Calculated properties

- Y2N in #186: mTASK calculated electronic band gap 0.0 eV
- Ni4CuAu in #164, SL with (m, n) = (1, 1): DFT-r2SCAN average DOS within approximately ±0.4 eV of the Fermi level 0.873 states/eV per atom, DOS spin polarization near E_F -65.54 %, maximum local spin moment 0.827 Bohr magnetons
- ScCoBC in #25, SL with (m, n) = (1, 1): MACE-MPA-0 (machine-learned potential) volume per atom 11 Å³ per atom
- ordered Ba0.5Sr0.5AuSi in #187, SL with (m, n) = (3, 3): DFT-HSE06 average DOS within approximately ±0.4 eV of the Fermi level 0.467 states/eV per atom
- ordered Sn0.125Ge0.125Si0.75 in #82, SL with (m, n) = (3, 3): DFT-r2SCAN volume per atom 22 Å³ per atom
- ordered ZrNbAl0.5Ga0.5 in #99, SL with (m, n) = (1, 1): PET-MAD-S 1.6 (machine-learned potential) formation energy from the elements -0.4 eV atom⁻¹
- VPdIr4 in #12: DFT-HSE06 formation energy from the elements -0.2 eV atom⁻¹
- wolframite-type MnMoO4: DFT-PBEsol formation energy from the elements -1.9 eV atom⁻¹; vs experimental value: MnMoO4 (C2/m): formation enthalpy = -2.058 eV/atom (298 K, solution calorimetry)
- ordered Sn0.5Ge0.5Se2 in #17, SL with (m, n) = (4, 4): GW (G₀W₀@r²SCAN) median of the optical transition energies 5.832 eV
- sudovikovite (PtSe2): BEEF-vdW (remark: doubtful: it relaxed to a cell whose proportions differ from the given one's by over 8%) elastic modulus C44 6.45 GPa, ν_H 0.217
- MgY3C in #221: DFT-r2SCAN unit-cell parameter a 4.993 Å, crystal density 4.041 g/cm³, nearest-neighbor distance averaged over all atoms 2.704 Å, mean interatomic distance between magnesium and its 12 nearest neighbouring atoms 3.531 Å
- ordered YSi1.5Ge1.5 in #38, SL with (m, n) = (1, 1): DFT-r2SCAN crystal density 5.018 g/cm³, nearest-neighbor distance averaged over all atoms 2.548 Å, unit-cell parameter a 3.825 Å, unit-cell parameter b 3.943 Å, unit cell dimension c 21.07 Å, mean interatomic distance between germanium and its 2 nearest neighbouring atoms 2.545 Å
- Mo4Co2CuNi in #25, SL with (m, n) = (2, 2): DFT-r2SCAN crystal density 10.04 g/cm³, nearest-neighbor distance averaged over all atoms 2.584 Å, unit-cell parameter a 2.621 Å, unit-cell parameter b 4.253 Å, unit cell dimension c 18.52 Å, mean interatomic distance between nickel and its 12 nearest neighbouring atoms 2.616 Å
- MgYCuAsP in #156, SL with (m, n) = (1, 1): PET-OMAD-S (machine-learned potential) volume per atom 19 Å³ per atom
- Ti2AgAu in #25, SL with (m, n) = (1, 1): DFT-r2SCAN average DOS within approximately ±0.4 eV of the Fermi level 0.752 states/eV per atom, DOS spin polarization near E_F 14.37 %, maximum local spin moment 1.080 Bohr magnetons
- Sr2Zn2In4SnPb in #99, SL with (m, n) = (1, 1): PET-OMat-S (machine-learned potential) volume per atom 28 Å³ per atom